When a (102)-oriented surface of Ti$_2$Ru$_4$SnGe in I4$_1$/amd, tetragonal is calculated with r2SCAN+rVV10, the surface energy σ is 2.6 J/m^2.
When a (101)-oriented surface of HfW$_2$O$_6$ in Pnma, orthorhombic is calculated with r²SCAN, the surface energy σ is 1.8 J/m^2.